First-principles data

Compound	System	Method	Remark	Result
non-crystalline In-Zn oxide of metal composition In:Zn = 1:3	Zn atom (bonded to 4 O; 3.89 Å from the defect) at interstitial H (charge -1; as a hydroxyl; nearest metals Zn at 2.4 Å, Zn at 2.4 Å, Zn at 2.7 Å, Zn at 2.8 Å and Zn at 2.9 Å)	DFT (r2SCAN)	not checked against measurements; a learned potential made the glass; it may ionize in a larger cell; metals trap two of the electrons, and in HSE06 such forms are almost never as stable as charge +1; includes a lasting rearrangement of the glass; without the cell's charged background, about 0.2 eV higher per unit of positive charge; with the core hole its sign may differ	initial-state Zn 1s binding-energy shift (relative to its element's mean in the defect-free film) -0.31 eV; initial-state Zn 1s binding-energy shift (relative to the same atom without the defect) 0.00 eV
amorphous Ga-Zn oxide (Ga:Zn = 1:2)	Zn atom (bonded to 4 O; 2.72 Å from the defect) at interstitial H (charge -1; as H on metal; nearest metals Zn at 1.6 Å, Zn at 1.7 Å, Zn at 2.0 Å, Zn at 2.7 Å and Zn at 3.4 Å)	DFT (r2SCAN)	not checked against measurements; a learned potential made the glass; usually not the lowest form at this charge; without the cell's charged background, about 0.2 eV higher per unit of positive charge; with the core hole its sign may differ	initial-state Zn 1s binding-energy shift (relative to its element's mean in the defect-free film) -0.21 eV; initial-state Zn 1s binding-energy shift (relative to the same atom without the defect) -0.23 eV
non-crystalline In-Zn oxide of metal composition In:Zn = 1:5	Zn atom (neighbours O at 1.89, 1.95, 1.96 and 2.06 Å; nearest metal Zn at 2.74 Å), no defects, quench #3	DFT (r2SCAN)	not checked against measurements; a learned potential made the glass	initial-state Zn 1s binding-energy shift (relative to its element's mean in the defect-free film) -0.11 eV
non-crystalline In-Zn oxide of metal composition In:Zn = 1:1	Zn atom (bonded to 4 O; 3.38 Å from the defect) at an O vacancy holding one H (charge +1; as H on metal; the missing O was bonded to 3 In; nearest metals In at 1.9 Å, In at 2.3 Å, In at 2.6 Å, Zn at 3.3 Å and Zn at 3.3 Å)	DFT (r2SCAN)	not checked against measurements; a learned potential made the glass; includes a lasting rearrangement of the glass; without the cell's charged background, about 0.2 eV higher per unit of positive charge; with the core hole its sign may differ	initial-state Zn 1s binding-energy shift (relative to its element's mean in the defect-free film) 0.13 eV; initial-state Zn 1s binding-energy shift (relative to the same atom without the defect) 0.04 eV
amorphous Ga-Zn oxide (Ga:Zn = 1:5)	Zn atom (bonded to 4 O; 2.86 Å from the defect) at interstitial H (charge +1; as a hydroxyl; nearest metals Zn at 2.4 Å, Zn at 2.5 Å, Zn at 2.6 Å, Zn at 2.8 Å and Zn at 2.8 Å)	DFT (r2SCAN)	not checked against measurements; a learned potential made the glass; without the cell's charged background, about 0.2 eV higher per unit of positive charge; with the core hole its sign may differ	initial-state Zn 1s binding-energy shift (relative to its element's mean in the defect-free film) -0.13 eV; initial-state Zn 1s binding-energy shift (relative to the same atom without the defect) 0.17 eV
non-crystalline In-Zn oxide of metal composition In:Zn = 1:2	Zn atom (bonded to 4 O; 3.98 Å from the defect) at an O vacancy (charge +2; the missing O was bonded to 1 In and 3 Zn; nearest metals Zn at 2.0 Å, Zn at 2.1 Å, Zn at 2.5 Å, In at 2.8 Å and In at 2.9 Å)	DFT (r2SCAN)	not checked against measurements; a learned potential made the glass; includes a lasting rearrangement of the glass; without the cell's charged background, about 0.2 eV higher per unit of positive charge; with the core hole its sign may differ	initial-state Zn 1s binding-energy shift (relative to its element's mean in the defect-free film) 0.48 eV; initial-state Zn 1s binding-energy shift (relative to the same atom without the defect) 0.03 eV
non-crystalline Ga-Zn oxide of metal composition Ga:Zn = 1:1	Zn atom (bonded to 4 O; to 3 O without the defect; 3.58 Å from the defect) at an O vacancy (charge +2; the missing O was bonded to 2 Ga and 1 Zn; nearest metals Zn at 2.0 Å, Ga at 2.2 Å, Ga at 2.9 Å, Zn at 3.3 Å and Ga at 3.5 Å)	DFT (r2SCAN)	not checked against measurements; a learned potential made the glass; without the cell's charged background, about 0.2 eV higher per unit of positive charge; with the core hole its sign may differ	initial-state Zn 1s binding-energy shift (relative to its element's mean in the defect-free film) 0.48 eV; initial-state Zn 1s binding-energy shift (relative to the same atom without the defect) -0.10 eV
non-crystalline Ga-Zn oxide of metal composition Ga:Zn = 5:1	Zn atom (bonded to 4 O; 3.24 Å from the defect) at interstitial H (charge -1; as a hydroxyl; nearest metals Ga at 2.5 Å, Ga at 2.8 Å, Ga at 2.8 Å, Ga at 2.8 Å and Zn at 3.2 Å)	DFT (r2SCAN)	not checked against measurements; a learned potential made the glass; metals trap two of the electrons; without the cell's charged background, about 0.2 eV higher per unit of positive charge; with the core hole its sign may differ	initial-state Zn 1s binding-energy shift (relative to its element's mean in the defect-free film) 0.49 eV; initial-state Zn 1s binding-energy shift (relative to the same atom without the defect) 0.12 eV
non-crystalline Ga-Zn oxide of metal composition Ga:Zn = 2:1	Zn atom (bonded to 5 O; to 3 O without the defect; 2.54 Å from the defect) at an O vacancy (charge +2; the missing O was bonded to 2 Ga and 1 Zn; nearest metals Ga at 1.9 Å, Ga at 2.2 Å, Zn at 2.5 Å, Ga at 3.4 Å and Ga at 3.5 Å)	DFT (r2SCAN)	not checked against measurements; a learned potential made the glass; without the cell's charged background, about 0.2 eV higher per unit of positive charge; with the core hole its sign may differ	initial-state Zn 1s binding-energy shift (relative to its element's mean in the defect-free film) 0.39 eV; initial-state Zn 1s binding-energy shift (relative to the same atom without the defect) 0.05 eV